Nb3Zr2W3 in Immm, shear strain of +3.6% between the [100] and [001] directions by CHGNet 0.3.0 (machine-learned potential) -> E_strain 2.931 meV per atom, σ_shear 1.354 GPa
RaSb2O6 in P-31m, (0001) plane strained biaxially by -1.5% by PET-MAD-S 1.6 (machine-learned potential) -> E_strain 5.139 meV per atom, average in-plane stress (tensile positive) -3.367 GPa
ordered Mg0.5Zn0.5O in C2/m, (001) plane strained biaxially by +1.5% by rigid-ion Morse (force field) -> E_strain 4.565 meV per atom, average in-plane stress (tensile positive) 5.112 GPa
BaSrZr2As4O16 in C2/m, shear strain of +1.2% between the [010] and [001] directions by PET-OMat-S (machine-learned potential) -> E_strain 0.238 meV per atom, σ_shear 0.368 GPa
nickel digermanide in Cmce, (010) plane strained biaxially by -2% by MACE-MPA-0 (machine-learned potential) -> E_strain 7.576 meV per atom, average in-plane stress (tensile positive) -4.045 GPa
Fe3Al in Fm-3m, +2% biaxial strain in the (111) plane by PET-OMat-S (machine-learned potential) -> E_strain 9.517 meV per atom, average in-plane stress (tensile positive) 6.186 GPa
KRb5Ag2Br4 in C2/m, -2.25% uniaxial deformation along [100], cell otherwise fixed by DFT (PBEsol) -> E_strain 1.266 meV per atom, tension-positive uniaxial stress -0.451 GPa
Pb2Sn3HgTe6 in C2/m, -0.8% uniaxial strain along [010] by DFT (PBEsol) (remark: doubtful) -> E_strain 0.360 meV per atom